Formula & Space group & System & Functional & Result \\
\hline
BaRh2O6 & P-31m & - & r²SCAN & G$_{VRH}$ 33.81 GPa; isotropic Young's modulus in the Voigt–Reuss–Hill (VRH) scheme 90.61 GPa; stiffness matrix element C11 203.3 GPa; stiffness matrix element C12 124.6 GPa; stiffness matrix element C13 50.83 GPa; stiffness matrix element C33 95.46 GPa \\
ScZn2 & P6/mmm & - & GGA-PBEsol & density of states within about 0.4 eV of the Fermi energy 0.685 states/eV per atom; G$_{VRH}$ 57.68 GPa; isotropic Young's modulus in the Voigt–Reuss–Hill (VRH) scheme 141.8 GPa; highest Γ-point phonon frequency of the simulation cell 253.3 1/cm; Poisson's ratio from the Hill-averaged bulk and shear moduli 0.229; polycrystalline longitudinal sound velocity 5.303 km/s \\
Al2 As1 In3 P4 & Imm2, No. 44 & - & r²SCAN & a-axis lattice constant 4.071 Å; unit cell dimension b 4.082 Å; c-axis length 28.87 Å; D$_{calc}$ 4.133 g/cm^3; mean nearest-neighbor separation 2.464 Å \\
As3 Ga1 In4 Sb2 & R3m, No. 160 & biaxially strained by +0.5% in the (11$\bar{2}$0) plane & optB88-vdW & energy difference ΔE with respect to the unstrained lattice 0.387 meV/atom; average in-plane stress (σ$_{xx}$ + σ$_{yy}$)/2 (tensile > 0) 0.395 GPa \\